First-principles data

Cr1 Nb1 Se5 in P2$_1$/m, No. 11, (001) slab, top layer a half-occupied layer of Se, then NbSe by r²SCAN+rVV10 -> moment within spheres of topmost atoms (Cr) 2.84 μB
Cs2V5O13 in I4mm, (110) surface, ending in O over O, half a plane of Cs, V and 2 O by r²SCAN+U -> moment within spheres of topmost atoms (V) 0.00 μB
ThCr2Si2-type LaCo$_2$P$_2$ in I4/mmm, No. 139, (001) slab, top layer a half-occupied layer of La, then P by r²SCAN -> moment within spheres of topmost atoms (Co) 0.62 μB
MnSc2S4 in Fd-3m, (110) surface, ending in half a plane of S over half a plane of Sc, half a plane of S and MnScS2 by r²SCAN -> moment within spheres of topmost atoms (Mn) 4.14 μB
Mn1 Pd5 S1 in P4/mmm, No. 123, (001) slab, top layer a half-occupied layer of S, then 2 Pd by r²SCAN -> moment within spheres of topmost atoms (Mn) 4.24 μB
inverse trirutile Cr$_2$WO$_6$ in P4$_2$/mnm, No. 136, (001) slab, top layer CrO$_2$, then WO$_2$ by r²SCAN+U -> moment within spheres of topmost atoms (Cr) 2.24 μB
GdMg3 in Fm-3m, (111) surface, ending in half a plane of Mg over Mg and Gd by r²SCAN -> moment within spheres of topmost atoms (Gd) 7.42 μB
UPt4Au in F-43m, (100) surface, ending in half a plane of Au over 2 Pt by r²SCAN -> moment within spheres of topmost atoms (U) 1.96 μB